Computed values

LiSrCuClF5 in P1, #1 / PBEsol+DMFT / largest lasting moment of a d shell in the paramagnet: 1.795 μB / largest instantaneous moment of a d shell: 1.843 μB
VTi2Se4Te2 in C2/m / PBEsol+DMFT / largest lasting moment of a d shell in the paramagnet: 1.259 μB / largest instantaneous moment of a d shell: 2.127 μB / mass enhancement of the quasiparticles: 1.913
BaRuAs in P4/nmm, #129 / PBEsol+DMFT / largest lasting moment of a d shell in the paramagnet: 0.075 μB / largest instantaneous moment of a d shell: 1.452 μB / mass enhancement of the quasiparticles: 1.061
BaMnGa2Ge in P4/mmm, #123 / PBEsol+DMFT / largest lasting moment of a d shell in the paramagnet: 0.367 μB / largest instantaneous moment of a d shell: 1.997 μB / mass enhancement of the quasiparticles: 1.281
ZrTa2Nb3 in P4/mmm, #123 / PBEsol+DMFT / largest lasting moment of a d shell in the paramagnet: 0.169 μB / largest instantaneous moment of a d shell: 1.762 μB / mass enhancement of the quasiparticles: 1.071
Sr2CuO4 in I4/mmm / PBEsol+DMFT / largest lasting moment of a d shell in the paramagnet: 0.034 μB / largest instantaneous moment of a d shell: 0.921 μB / mass enhancement of the quasiparticles: 1.085
V2WC2 in R3m, #160 / PBEsol+DMFT / largest lasting moment of a d shell in the paramagnet: 0.156 μB / largest instantaneous moment of a d shell: 1.748 μB / mass enhancement of the quasiparticles: 1.139
TiSnS3Se in Pm, #6 / PBEsol+DMFT / largest lasting moment of a d shell in the paramagnet: 0.042 μB / largest instantaneous moment of a d shell: 1.416 μB / mass enhancement of the quasiparticles: 1.020
PdPtAgAl in I4/mmm / PBEsol+DMFT / largest lasting moment of a d shell in the paramagnet: 0.000 μB / largest instantaneous moment of a d shell: 0.672 μB / mass enhancement of the quasiparticles: 1.007
TiPt2S2Se4 in P3m1, #156 / PBEsol+DMFT / largest lasting moment of a d shell in the paramagnet: 0.048 μB / largest instantaneous moment of a d shell: 1.443 μB
Ta3W2Nb in P4/mmm / PBEsol+DMFT / largest lasting moment of a d shell in the paramagnet: 0.131 μB / largest instantaneous moment of a d shell: 1.738 μB / mass enhancement of the quasiparticles: 1.027
Fe2InB2 in Cmmm, on the lattice of Fe2AlB2 / PBEsol+DMFT / largest lasting moment of a d shell in the paramagnet: 0.580 μB / largest instantaneous moment of a d shell: 1.735 μB / mass enhancement of the quasiparticles: 1.855
HfVTi2S8 in P3m1, #156, lattice parameters set to HfZrTi2S8 values / PBEsol+DMFT / largest lasting moment of a d shell in the paramagnet: 0.974 μB / largest instantaneous moment of a d shell: 1.915 μB / mass enhancement of the quasiparticles: 1.885
ZrTi2S5Se in Cm, on the lattice of ZrSn2S5Se / PBEsol+DMFT / largest lasting moment of a d shell in the paramagnet: 0.042 μB / largest instantaneous moment of a d shell: 1.416 μB
CuHg2As2O8 in P-1, #2 / PBEsol+DMFT / largest lasting moment of a d shell in the paramagnet: 0.842 μB / largest instantaneous moment of a d shell: 0.934 μB
Rh3P3I5F in P31m / PBEsol+DMFT / largest lasting moment of a d shell in the paramagnet: 0.000 μB / largest instantaneous moment of a d shell: 1.171 μB
CoIr7 in Fm-3m, #225 / PBEsol+DMFT / largest lasting moment of a d shell in the paramagnet: 0.718 μB / largest instantaneous moment of a d shell: 1.598 μB / mass enhancement of the quasiparticles: 1.254
Ti4GePN2 in P-6m2, on the lattice of V4GePN2 / PBEsol+DMFT / largest lasting moment of a d shell in the paramagnet: 0.101 μB / largest instantaneous moment of a d shell: 1.556 μB / mass enhancement of the quasiparticles: 1.136
Fe4HfSi3 in P4/mmm, #123, under biaxial strain of -3% in the (001) plane / PBEsol+DMFT / largest lasting moment of a d shell in the paramagnet: 0.127 μB / largest instantaneous moment of a d shell: 1.586 μB / mass enhancement of the quasiparticles: 1.319
SrFe2O6 in P-31m, on the lattice of SrRu2O6 / PBEsol+DMFT / largest lasting moment of a d shell in the paramagnet: 2.980 μB / largest instantaneous moment of a d shell: 3.238 μB
ScIrNiIn in F-43m / PBEsol+DMFT / largest lasting moment of a d shell in the paramagnet: 0.131 μB / largest instantaneous moment of a d shell: 0.998 μB / mass enhancement of the quasiparticles: 1.229
Ta2NbAsP2 in Amm2, #38 / PBEsol+DMFT / largest lasting moment of a d shell in the paramagnet: 0.000 μB / largest instantaneous moment of a d shell: 1.716 μB / mass enhancement of the quasiparticles: 1.031
Ca2HfTiSb4 in P2/m / PBEsol+DMFT / largest lasting moment of a d shell in the paramagnet: 0.167 μB / largest instantaneous moment of a d shell: 1.539 μB / mass enhancement of the quasiparticles: 1.128
TiTaCd2 in P4/mmm, #123 / PBEsol+DMFT / largest lasting moment of a d shell in the paramagnet: 0.685 μB / largest instantaneous moment of a d shell: 1.822 μB / mass enhancement of the quasiparticles: 1.478
Mo2Ta2C3 in C2/m, #12 / PBEsol+DMFT / largest lasting moment of a d shell in the paramagnet: 0.076 μB / largest instantaneous moment of a d shell: 1.740 μB / mass enhancement of the quasiparticles: 1.059
Ca2VO4 in Fd-3m, #227 / PBEsol+DMFT / largest lasting moment of a d shell in the paramagnet: 0.966 μB / largest instantaneous moment of a d shell: 1.524 μB
InFeB2O6 in R-3, #148, -1% [11-20] uniaxial strain / PBEsol+DMFT (remark: not the ground state) / largest lasting moment of a d shell in the paramagnet: 4.734 μB / largest instantaneous moment of a d shell: 4.758 μB
Sr4NiPtCu2P4 in Imm2 / PBEsol+DMFT / largest lasting moment of a d shell in the paramagnet: 0.077 μB / largest instantaneous moment of a d shell: 0.925 μB / mass enhancement of the quasiparticles: 1.128
L12 CrPd3 in Pm-3m, #221, under +2.25% shear between [110] and [001] / PBEsol+DMFT (remark: not the ground state) / largest lasting moment of a d shell in the paramagnet: 4.286 μB / largest instantaneous moment of a d shell: 4.382 μB
LaTiNiAs2 in I-4m2, on the lattice of SrTiNiAs2 / PBEsol+DMFT / largest lasting moment of a d shell in the paramagnet: 0.224 μB / largest instantaneous moment of a d shell: 1.621 μB / mass enhancement of the quasiparticles: 1.191
ordered Ta0.5Nb0.5B2 in Pmma, #51, m/n superlattice, m = 2, n = 2 / PBEsol+DMFT / largest lasting moment of a d shell in the paramagnet: 0.060 μB / largest instantaneous moment of a d shell: 1.677 μB / mass enhancement of the quasiparticles: 1.036
MnOs2Al3 in Cmmm, #65 / PBEsol+DMFT / largest lasting moment of a d shell in the paramagnet: 2.992 μB / largest instantaneous moment of a d shell: 3.228 μB